ordered Ba0.75Sr0.25Mg2 (space group R3m), neutral V_Sr center, 48 atoms per supercell, pure elements as reference
functional: WC
remark: doubtful: it includes the strain energy of another functional's geometry
defect formation energy: 2.12 eV

V2CoNiSi2 (space group R-3m), neutral V-on-Ni antisite, 24-atom cell, from the pure elements
functional: SOGGA11
remark: doubtful: it includes the strain energy of another functional's geometry
defect formation energy: 0.86 eV